| Compound | Symmetry | Case | Method | Density of states within about 0.2 eV of the Fermi level [states/eV per atom] |
|---|---|---|---|---|
| BaCu2Al | Pmmn | - | r2SCAN+D4 | 0.529 |
| Hf2TiN2 | C2/m | (001) surface, 11.3 Å film | HSE | 0.386 |